{"compound": "orthorhombic AgZn2GaS4", "space_group": "Pmn21, orthorhombic", "method": "PET-OMAD-S (machine-learned potential)", "bulk modulus K [GPa]": 73}
{"compound": "tetragonal NaTi2CAs", "space_group": "P4mm, tetragonal", "method": "MACE-MPA-0 (machine-learned potential)", "bulk modulus K [GPa]": 59}
{"compound": "trigonal In6GaAlN8", "space_group": "P3m1, trigonal", "method": "GFN1-xTB (tight binding)", "bulk modulus K [GPa]": 82}
{"compound": "orthorhombic B4Al2P5As", "space_group": "Pmm2, orthorhombic", "method": "PET-MAD-S 1.6 (machine-learned potential)", "bulk modulus K [GPa]": 121}
{"compound": "trigonal SrMg2Bi2", "space_group": "P-3m1, trigonal", "method": "PET-MAD-S 1.6 (machine-learned potential)", "bulk modulus K [GPa]": 34}
{"compound": "Zr2FeAu3", "space_group": "R-3m", "method": "PET-OMat-S (machine-learned potential)", "bulk modulus K [GPa]": 139}
{"compound": "Cd4SnSiO8", "space_group": "F-43m", "method": "SevenNet-l3i5 (machine-learned potential)", "bulk modulus K [GPa]": 132}
{"compound": "Al3InN4", "space_group": "I4/mmm", "method": "PBEsol", "bulk modulus K [GPa]": 234}
{"compound": "cubic Fe", "space_group": "Fm-3m, cubic", "method": "WC", "remark": "doubtful", "bulk modulus K [GPa]": 313, "experiment": "Fe (Im-3m): bulk modulus = 165 GPa"}
{"compound": "trigonal Cu2InGaO4", "space_group": "P-3m1, trigonal", "method": "LDA", "bulk modulus K [GPa]": 156}
{"compound": "ScCu2GaO4", "space_group": "C2/m", "method": "PBEsol", "bulk modulus K [GPa]": 154}
{"compound": "wurtzite CdTe", "space_group": "P63mc, hexagonal", "method": "PBE+D3", "bulk modulus K [GPa]": 39, "experiment": "CdTe (F-43m): bulk modulus = 42.9 GPa"}